First-principles data

* orthorhombic NiGa₂O₄ (space group Imma, orthorhombic): r2SCAN+U maximum local spin magnetic moment μ_spin within a sphere 1.68 μB, altermagnetic stabilisation energy, min E_other − min EAM -2.9 meV per magnetic atom
* tetragonal MoMnRh₂ (space group I4/mmm, tetragonal): r²SCAN maximum local spin magnetic moment μ_spin within a sphere 3.60 μB
* Fr3CaMn2F9 (space group P-3m1): r2SCAN+U maximum local spin magnetic moment μ_spin within a sphere 4.31 μB
* trigonal Rb₂ReF₆ (space group P3̄m1, trigonal): r²SCAN maximum local spin magnetic moment μ_spin within a sphere 1.47 μB
* hexagonal Ba₃Fe₂PtO₉ (space group P6₃mc, hexagonal): r2SCAN+U maximum local spin magnetic moment μ_spin within a sphere 3.80 μB, splitting between spin-up and spin-down bands averaged over the top 1 eV of filled states 0.009 eV, avg. spin splitting (CBM to CBM + 1 eV) 0.003 eV, altermagnetic stabilisation energy, min E_other − min EAM 1.8 meV per magnetic atom
* tetragonal V₄FePt₅ (space group P4/mmm, tetragonal): r²SCAN maximum local spin magnetic moment μ_spin within a sphere 3.26 μB
* monoclinic AgVO(AsO₄) (space group C2/c, monoclinic): r2SCAN+U maximum local spin magnetic moment μ_spin within a sphere 0.84 μB, altermagnetic stabilisation energy, min E_other − min EAM -9.0 meV per magnetic atom
* monoclinic Zn₄MnTe₅ (space group Cm, monoclinic): r2SCAN+rVV10 maximum local spin magnetic moment μ_spin within a sphere 4.33 μB
* CsNaVTe3 (space group Cmcm): r2SCAN+rVV10 maximum local spin magnetic moment μ_spin within a sphere 1.38 μB
* tetragonal La₂ScSn (space group P4/mmm, tetragonal): r²SCAN maximum local spin magnetic moment μ_spin within a sphere 0.50 μB
* monoclinic Na₃Cu₂SbO₆ (space group C2/m, monoclinic): r2SCAN+U maximum local spin magnetic moment μ_spin within a sphere 0.69 μB
* monoclinic TlOsOCl₄ (space group C2/m, monoclinic): r2SCAN+rVV10 maximum local spin magnetic moment μ_spin within a sphere 0.81 μB